Calculated properties

1. orthorhombic Ge6 Ta1 Ti2 (C222, orthorhombic): DFT-r2SCAN a-axis length 4.938 Å, cell parameter along the b axis 8.539 Å, c-axis lattice parameter 6.759 Å, ρ_calc 8.302 g cm⁻³, average nearest-neighbour interatomic distance 2.654 Å, closest atom–atom distance 2.641 Å
2. rhombohedral Co3 Fe1 Sc2 (R-3m, rhombohedral), Ni-on-Fe substitution, 1-in-4 replacement: DFT-r2SCAN a-axis length 4.940 Å, c-axis lattice parameter 11.79 Å, doped-site bond distance d_avg, averaged over the 6 nearest neighbours 2.441 Å, ΔV/V (per-atom volumes) -0.363 %
3. monoclinic Al5 As1 In1 N5 (Cm, monoclinic): DFT-r2SCAN a-axis length 11.90 Å, cell parameter along the b axis 3.314 Å, c-axis lattice parameter 8.097 Å, ρ_calc 4.288 g cm⁻³, average nearest-neighbour interatomic distance 1.942 Å, average distance d_avg from In to the 4 nearest atoms 2.219 Å
4. rhombohedral Al2 Ba1 O7 Sb2 (R32, rhombohedral): DFT-HSE06 a-axis length 5.459 Å, c-axis lattice parameter 24.17 Å, ρ_calc 4.366 g cm⁻³, average nearest-neighbour interatomic distance 1.872 Å, average distance d_avg from Al to the 4 nearest atoms 1.755 Å
5. tetragonal As1 Pt3 Y1 (I4mm, tetragonal): DFT-r2SCAN a-axis length 4.024 Å, c-axis lattice parameter 11.28 Å
6. Sn2HgSe3 (C2/c): DFT-PBEsol a-axis length 6.091 Å, cell parameter along the b axis 13.99 Å, c-axis lattice parameter 16.74 Å, interaxial angle β in the conventional cell 97.31 °
7. rhombohedral Au1 Ba2 Cl1 O2 (R-3m, rhombohedral), Se-on-Cl substitution, 1-in-7 replacement: DFT-r2SCAN a-axis length 4.323 Å, c-axis lattice parameter 29.10 Å, doped-site bond distance d_avg, averaged over the 12 nearest neighbours 3.570 Å, ΔV/V (per-atom volumes) 0.627 %
8. monoclinic Ba2 Se5 Si1 (Cm, monoclinic): DFT-r2SCAN a-axis length 8.689 Å, cell parameter along the b axis 10.55 Å, c-axis lattice parameter 6.815 Å
9. monoclinic ordered In0.625Al0.375As0.25Sb0.75 (Pm, monoclinic), Se-on-As substitution (next to 3 Al and 1 In), 1-in-4 replacement: DFT-r2SCAN a-axis length 9.008 Å, cell parameter along the b axis 4.492 Å, c-axis lattice parameter 12.43 Å, doped-site bond distance d_avg, averaged over the 4 nearest neighbours 2.684 Å, ΔV/V (per-atom volumes) 0.980 %
10. orthorhombic Mg3 O7 Zn4 (Imm2, orthorhombic): DFT-r2SCAN a-axis length 3.229 Å, cell parameter along the b axis 22.52 Å, c-axis lattice parameter 4.547 Å
11. tetragonal S1 Sc1 Zr1 (P4/nmm, tetragonal): DFT-r2SCAN a-axis length 3.634 Å
12. GeO, S substituting for O in a sheet, 1 in 16: DFT-r2SCAN a-axis length 2.995 Å, cell parameter along the b axis 4.349 Å, thickness excluding van der Waals radii 2.630 Å, doped-site bond distance d_avg, averaged over the 3 nearest neighbours 2.370 Å, per-atom area change ΔA/A0 1.568 %
13. rhombohedral ordered Zr0.5Ti0.5VN2 (R3m, rhombohedral): DFT-PBEsol a-axis length 2.999 Å, c-axis lattice parameter 58.33 Å
14. β-NiAl, Pt-on-Al substitution, 1-in-16 replacement: DFT-r2SCAN a-axis length 2.870 Å, doped-site bond distance d_avg, averaged over the 8 nearest neighbours 2.579 Å, ΔV/V (per-atom volumes) 0.743 %
15. trigonal Al1 Cl1 Hg1 S1 (P3m1, trigonal): rVV10 a-axis length 3.628 Å, c-axis lattice parameter 9.261 Å
16. orthorhombic Co1 Fe7 (Fmmm, orthorhombic): DFT-PBEsol (remark: doubtful) a-axis length 4.802 Å, cell parameter along the b axis 7.022 Å, c-axis lattice parameter 9.604 Å, ρ_calc 9.227 g cm⁻³, average nearest-neighbour interatomic distance 2.399 Å, closest atom–atom distance 2.397 Å
17. Al1 C1 Cr1 Ta1, (10-10) surface slab, ~8 Å thick, indexed on the ordered crystal's axes: DFT-PBEsol a-axis length 2.970 Å, cell parameter along the b axis 13.13 Å, average nearest-neighbour interatomic distance 2.154 Å, thickness excluding van der Waals radii 6.651 Å
18. L12 PtNi3 (Pm-3m), W substituting for Pt, 1 in 8: DFT-r2SCAN a-axis length 3.618 Å, doped-site bond distance d_avg, averaged over the 12 nearest neighbours 2.527 Å, ΔV/V (per-atom volumes) -0.414 %
19. 2H-WS2 (P63/mmc), Rh substituting for W, 1 in 8: r²SCAN+D3(BJ) a-axis length 3.186 Å, c-axis lattice parameter 12.34 Å, doped-site bond distance d_avg, averaged over the 6 nearest neighbours 2.431 Å, ΔV/V (per-atom volumes) 0.617 %
20. LiNbO3-type LiTaO3, Te-on-Ta substitution, 7.14% Te doping: DFT-r2SCAN a-axis length 5.141 Å, c-axis lattice parameter 13.82 Å, doped-site bond distance d_avg, averaged over the 6 nearest neighbours 2.044 Å, ΔV/V (per-atom volumes) 0.325 %
21. La4CuZn (P4/mmm): DFT-r2SCAN a-axis length 3.781 Å, c-axis lattice parameter 12.62 Å
22. orthorhombic Co4 Ga1 Ge3 Y2 (C222, orthorhombic): DFT-r2SCAN a-axis length 5.629 Å, cell parameter along the b axis 5.638 Å, c-axis lattice parameter 9.755 Å
23. monoclinic Cd3 S1 Se2 (Cc, monoclinic): DFT-r2SCAN a-axis length 7.405 Å, cell parameter along the b axis 12.83 Å, c-axis lattice parameter 7.402 Å
24. orthorhombic Cr5 Mn1 (Cmmm, orthorhombic): DFT-r2SCAN a-axis length 3.970 Å, cell parameter along the b axis 11.93 Å, c-axis lattice parameter 2.810 Å, ρ_calc 7.860 g cm⁻³, average nearest-neighbour interatomic distance 2.428 Å, average distance d_avg from Cr to the 8 nearest atoms 2.433 Å